Compound  Symmetry  Functional  Remark  Pugh ratio (K/G)  P-wave velocity VP [km s⁻¹]  Transverse elastic wave velocity vt [km s⁻¹]  Average sound speed v_avg [km s⁻¹]  Debye temperature θD [K]  Lower limit of lattice thermal conductivity [W/(m K)]
Mn3Co8Si5  Pm-3m  r²SCAN  metallic, and in good metals electrons carry most of the heat  1.87  7.40  4.14  4.60  620  1.8
AuIr2Y4  R-3m  r²SCAN  metallic, and in good metals electrons carry most of the heat  2.73  3.96  1.97  2.21  230  0.54
Sn2Ir2RhMgY3  Amm2  r²SCAN  metallic, and in good metals electrons carry most of the heat  3.28  4.19  1.95  2.20  237  0.59
AuAg2Ba2  Amm2  r²SCAN  metallic, and in good metals electrons carry most of the heat  3.66  2.42  1.08  1.22  116  0.26
Ru7Mg2O18  P-1  r²SCAN  -  2.01  6.08  3.33  3.71  490  1.4
Gd2AlGe2  C2/c  r²SCAN  metallic, and in good metals electrons carry most of the heat  1.51  4.55  2.70  2.98  319  0.71
BiAu4Pd3  I4/mmm  r²SCAN  metallic, and in good metals electrons carry most of the heat  6.63  3.28  1.16  1.32  151  0.46
GaY2LaC  P4/mmm  r²SCAN  metallic, and in good metals electrons carry most of the heat  1.31  5.19  3.20  3.53  361  0.76